1. Ra2TiO4 [I4/mmm]: a calculation of effective masses (r2SCAN on HSE06's structure, without spin-orbit coupling) (remark: or more) electron mass in the heaviest direction 50 mₑ
2. calcium hydride CaH2 [Fm-3m, #225]: TASK theoretical band gap 1.99 eV